## the gas-phase protolysis SiH3OCH3 + H2 → SiH4 + CH3OH
ωB97X-D3(BJ) results
change in entropy from reactants to products at 298 K and 1 bar: 15.9 J/(mol K)
ΔZPE of reaction: 14.0 kJ mol⁻¹

## polar orthorhombic (Pca21) HfO2 with Al on 6.25% of the cation sites and Mo on 3.12% of the cation sites, stress-free, one quasi-random Hf29Al2MoO64 cell, single domain, axis 1 the long one and 3 along the polarization as counted from fluorite
DFT (r2SCAN) results
remark: not checked against measurements; uncertain, as one strain is very soft
piezoelectric strain coefficient d33: -5.6 pm/V
piezoelectric strain coefficient d31: -21.3 pm/V
piezoelectric strain coefficient d32: -2.8 pm/V
piezoelectric strain coefficient d15: -19.4 pm/V
piezoelectric strain coefficient d24: 2.7 pm/V

## OH-terminated a-HfO₂ (6.7 OH/nm² before exposure) after taking up 1.7 HCl/nm², reaction HCl(g) → HCl(surface, split or whole), surface unit cell of 1.20 nm²
(RPA+rSE)@PBEsol//r²SCAN+rVV10 results
remark: not checked against measurements; a rebuilt layer, which a real surface needn't reach; one patch of a glass that a learned potential made; rSE may overbind here
mean energy of reaction for building up this coverage from zero: -1.49 eV

## hydrolysis of the Ge–O bond in the GeO₂ cluster model Ge(OH)₃-OGe(OH)₃ by H2O in aqueous solution, associative pathway in pure water, 6 extra explicit H2O
LC-ωPBE-D3(BJ)/SMD//B3LYP-D4 results
remark: this method missed its lab check
Gibbs free energy of association of the separated reactants into the reactant complex at 25 °C: 2.6 kJ mol⁻¹
relative Gibbs energy of TS1 (Ge-O formation, 25 °C, separated reactants taken as zero): 23.7 kJ mol⁻¹
relative Gibbs energy of intermediate 1 (adduct, 25 °C, separated reactants = 0): 21.2 kJ mol⁻¹
Gibbs free energy of the second intermediate (adduct) relative to the separated reactants at 25 °C: 40.9 kJ mol⁻¹
G(INT3, adduct) − G(separated reactants) at 25 °C: 31.1 kJ mol⁻¹
ΔG(TS4) vs. separated reactants (Ge–O cleavage, 25 °C): 33.0 kJ mol⁻¹

## rhombohedral perovskite lanthanum aluminate, Gd-on-Al substitution
DD-RSH-CAM results
luminescence band width at 300 K for capture of an electron by the defect with charge +1: 0.81 eV

## transition state 2 of the Si(OH)₃-NHSi(OH)₃ + H₂F₃⁻ reaction in water (Si-N cleavage, silicon nitride cluster model), 3 further explicit waters, etchant at 1 mol/L, associative path; at this point: Si-N breaks and H transfer
B3LYP-D4/C-PCM results
Si–N_LG distance (LG: leaving group): 2.758 angstrom
absolute value of the imaginary frequency: 71 cm^-1

## protolytic elimination of HBr from TiBr₄ + CH₃OH to form Ti(CH₃O)Br₃ in the gas phase
ωB97X-D3(BJ) results
change in entropy from reactants to products at 298 K and 1 bar: 8.8 J/(mol K)

## protolytic elimination of H₂ from AlH(CH₃)₂ + PH₃ to form Al(CH₃)₂(PH₂) in the gas phase
CCSD(T)//ωB97X-D3(BJ) results
298 K reaction enthalpy: -37.4 kJ mol⁻¹

## SiF₂N(CH₃)₂* → SiFN(CH₃)₂* + F* on Si/Ti-terminated Ti₅Si₃(0001)
harmonic transition-state theory on RPBE//rev-vdW-DF2 results
remark: the program warned about an electronic state; the barrier may be too low, as DFT didn't follow the whole path
decadic logarithm of the forward rate coefficient in s⁻¹ at 200 °C: 6.9
decadic logarithm of the forward rate coefficient in s⁻¹ at 300 °C: 7.9
decadic logarithm of the forward rate coefficient in s⁻¹ at 400 °C: 8.7
lg(k_rev/s⁻¹) at 300 °C, site-normalised, unit coverages: 2.8

## adsorbed MoOF₄ on Mo(110) with preadsorbed NH at 10.7 per nm², 1.12 nm² surface supercell
rev-vdW-DF2 results
remark: this method missed its lab check on clean surfaces; it may split as it lands
adsorption energy penalty vs. the clean surface (positive = weaker binding): 1.07 eV

## cubic Co (cobalt) (space group Fm3̄m), free-standing 0.99 nm diameter [110] nanowire, periodic cell containing 18 atoms
r²SCAN on rescaled PBEsol geometries results
remark: a lower magnetic state may have been missed
maximum atomic magnetic moment: 1.98 μ_B
minimum local magnetic moment (negative if antiparallel to the largest): 1.84 μ_B
net magnetic moment per 18-atom cell (sum of atomic moments): 34.14 μ_B

## tetragonal Ta₄N₅ (space group I4/m), interstitial Sn atom
RPBE on r²SCAN geometries results
remark: not checked against measurements
dissolution energy of Sn, referenced to bulk Sn: 5.56 eV

## layered hexagonal (held flat) AlN with Ca on 12.5% of the cation sites and compensating vacancies on 4.17% of the N sites, stress-free, one quasi-random Al42Ca6N46 cell
DFT (LDA) results
remark: not checked against measurements
cell length a: 3.338 angstrom
c-axis length: 4.226 angstrom

## rocksalt magnesium oxide, B-on-Mg substitution neighboring a Sc-on-Mg substitution, charge -1, Cs symmetry, local vibrational mode: the only one, mainly a stretch of O-B
HSE06 at r²SCAN's lattice results
remark: its lab check passed, but had no case like this
harmonic vibrational frequency: 1145 cm^-1

## clean NiAl(110) surface, ordered monolayer of the phosphonic acid C11H23O3P (R-PO(OH)2 → RPO3H* + ½ H2, R = undec-10-enyl), packing density 4.33 molecules/nm², 1 per supercell
optB88-vdW on rev-vdW-DF2 geometries results
remark: not checked against measurements; noisy by about 0.05 eV
work function of the surface without the monolayer: 4.92 eV

## ZnF₂ (110) surface, reaction Zn* + F* + Htfac(g) → Zn(tfac)* + HF(g) (tfac = trifluoroacetylacetonate) at a top Zn atom (originally bonded to 5 F), surface unit cell of 1.65 nm²
rev-vdW-DF2//r²SCAN+rVV10 results
remark: not checked against measurements
reaction energy of the ligand uptake step: -0.22 eV

## [Ta(C₂H₄O₂)(OH)₄]- (solvent: water), octahedral, singlet, ligand bound by 2 alcohol O; ligand, in any protonation state: ethylene glycol
ωB97M-V/SMD//B3LYP-D4 with 12 explicit outer waters results
total charge on the outer waters from IAO population analysis: -0.33 e

## a-CaMgSi₂O₆, reaction Si-O + HF → Si-F + H-O of one molecule with one Si-O bond, first-order saddle point, one 1.67 Å bond chosen as representative, attacked Si (4 O), leaving O (2 Si, 1 Ca, at 88° and 111° to the bond)
r²SCAN+rVV10 results
remark: a learned potential made the glass; other bonds change too
net Bader charge of the silicon atom under attack: 3.20 e
Bader charge of the leaving oxygen: -1.53 e
Bader charge on the F atom of the molecule: -0.86 e
partial charge (Bader) on the transferred H: 0.67 e

## bond-breaking attack by aqueous HF, with HCl present, on the Si–O bond of the low-k SiOCH model cluster Si(CH₃)₂(OH)–OSi(OH)₃, associative reaction path, 1 M etchant as a preformed complex, 3 added explicit waters
ωB97M-V/C-PCM//B3LYP-D4 results
remark: this method missed its lab check
Gibbs energy of activation at 25 °C taken as the largest increase from the reactants or any preceding minimum: 55.0 kJ mol⁻¹
log10 of the pseudo-first-order Eyring rate constant per bond in s⁻¹ at 25 °C and 1 mol/L preassociated etchant: 3.1

## baddeleyite (zirconia), Al-on-Zr substitution neighboring an O vacancy, charge 0, spin 1/2, on the O site with 3 Zr at a mean 2.09 Å, about C1 symmetry, nucleus: Zr with 6 O at 2.04 to 2.29 Å, 3.45 Å from the atom with the most spin
PBEsol on HSE06 geometries results
Voronoi atomic spin population ρ: 0.244 electrons

## polar o-Hf₀.₅Zr₀.₅O₂ with 18.8% of the cations replaced by Tb and 4.69% of the O sites left vacant as compensation, relaxed lattice parameters and positions (zero stress), one Hf₁₃Zr₁₃Tb₆O₆₁ SQS, no configurational averaging
r²SCAN+rVV10 results
remark: the polar phase is strongly distorted; a more distorted form of the stress-free polar phase is lower
mean strain-clamped static permittivity, electronic plus ionic: 26.3
static k value along the long a-axis at fixed strain: 21.6
ε_22^S (static): 24.6
static dielectric constant along the polar c axis at fixed strain: 32.8

## alpha-alumina, In-on-Al substitution, global-minimum configuration found for each charge state
DFT (r2SCAN) results
remark: not checked against measurements
defect relaxation volume for q = 0: 10.3 Å3
biaxial strain coefficient of the formation energy, (001) plane, tensile strain positive, charge state q = 0: -291 meV/%
strain coefficient of the formation energy for uniaxial stress along [100], tension positive, charge state q = 0: -103 meV/%

## (101)-oriented alpha-cristobalite SiO₂ with 4.9 Q3 Si-OH surface sites per nm², band of the skeletal bend at Mo bonded to five C and O (mixed with the skeletal bend at C bonded to Mo and O; 2 modes per cell) at the reacting site after the step Mo(CO)6 → Mo(CO)5* + CO, 1.6 nm² supercell
rev-vdW-DF2 results
remark: not checked against measurements; the product may have lower forms
out-of-plane IR intensity per cell: 13 km/mol

## first-order saddle point for OH⁻-induced cleavage of the In-N bond of InF₂(H₂O)-NHIn(OH)₂(H₂O) (InN cluster), in water, 3 further explicit waters, etchant at 1 mol/L, hydrolysis; at this point: In-N breaks
B3LYP-D4/C-PCM results
In–N_LG distance (LG: leaving group): 3.130 angstrom
absolute value of the imaginary frequency: 120 cm^-1

## clean (0001) surface of titanium, surface Ti atom (bonded to 9 Ti, and to 2 Cl of the adsorbate; 0.1 Å above the adsorbate-free surface's top heavy atom; one of 2 alike) beside the adsorbed product of the step MoCl5 → MoCl4* + Cl*, adsorbed at a surface density of 0.84 × 10¹⁴ per cm²
PBEsol ΔSCF on r²SCAN+rVV10 geometries results
remark: its lab check passed, but had no case like this; the product may have lower forms
E_B(Ti 2p3/2) (E_F = 0, calibrated to one experimental line): 453.86 eV
Ti 2p3/2 chemical shift referenced to the substrate's own Ti 2p3/2 line: 0.13 eV

## bimolecular gas-phase exchange GaF₃ + SiH₂I₂ → GaF₂I + SiH₂FI
ωB97X-D3(BJ) results
distance between the newly bonded Ga and I atoms in the first product: 2.41 angstrom
MBO(Ga–I) for the new bond in the first product: 1.22
partial atomic charge (Hirshfeld) on Ga in product 1: 0.63 e
Si-F distance (new bond, second product): 1.60 angstrom
MBO(Si–F) for the new bond in the second product: 1.11
Hirshfeld partial charge q(Si) in the second product: 0.39 e

## perovskite-phase BaTiO₃ with Na occupying 4 of the Ba sites and Ta occupying 4 of the Ti sites in 8 formula units, one SQS, stress-free, space group Cc
DFT (PBEsol) results
remark: not checked against measurements
min. optical phonon freq. at Γ (40 atoms/cell, no NAC): 60 cm^-1
frequency of the highest zone-center optical mode (40 atoms per cell, no LO/TO splitting): 909 cm^-1

## Ta at the fcc Cu Σ13 (510)[001] symmetric tilt boundary, solute coverage of one atom per 0.98 nm²
DFT (r2SCAN) results
remark: not checked against measurements
segregation energy to the free surface, referenced to a substitutional solute in bulk Cu, most favourable site on either fracture surface (negative favours segregation): -0.34 eV

## rutile tin dioxide (space group P4₂/mnm), S-on-O substitution, global-minimum configuration found for each charge state
DFT (r2SCAN) results
remark: not checked against measurements
defect relaxation volume for q = 0: 13.1 Å3
biaxial strain coefficient of the formation energy, (001) plane, tensile strain positive, charge state q = 0: -204 meV/%
minimum ∂E_form/∂ε over orientations, uniaxial tension along [100] with lateral relaxation, charge state 0: -66 meV/%
dE_f/dε for uniaxial stress ∥ [100] (ε > 0 in tension, q = 0, max. over orientations): -16 meV/%

## an extra Au atom in amorphous Cu50Zr50, relaxed from the largest voids, mean over sites
DFT (r2SCAN) results
remark: this method missed its lab check; a learned potential made the glass; other atoms move most in some hops; single hops understate the barrier to diffusion
lowest single-hop migration barrier: 0.94 eV

## hexagonal lanthanum oxide, Y-on-La substitution neighboring an O interstitial, charge -1, spin 1/2, about Cs symmetry, nucleus: O with 1 O at 2.09 Å and 5 La at 2.35 to 3.22 Å, 2.09 Å from the atom with the most spin
hybrid DFT (HSE06) results
remark: this charge is never the stable one
¹⁷O A_iso: -111 MHz
axial component of the ¹⁷O hyperfine tensor, (A∥ − A_iso)/2: -66.5 MHz
¹⁷O quadrupolar coupling constant C_Q: -6.59 MHz
EFG asymmetry parameter η: 0.16
Voronoi atomic spin population ρ: 0.421 electrons
l = 0 projected spin population in the atom's PAW sphere: 0.016 electrons

## protolytic elimination of HCl from Mo(NH₂)₃Cl₂ + NH₃ to form Mo(NH₂)₄Cl in the gas phase
ωB97X-D3(BJ) results
Mo–Cl interatomic distance for the bond that reacts in the first reactant: 2.34 angstrom
Mayer bond order of the first reactant's reacting molybdenum–chlorine bond: 1.01
Mo Hirshfeld charge (first reactant): 0.75 e
bond distance d(H–N) (reactant 2, reacting bond): 1.01 angstrom
Mayer bond order of the second reactant's reacting hydrogen–nitrogen bond: 1.00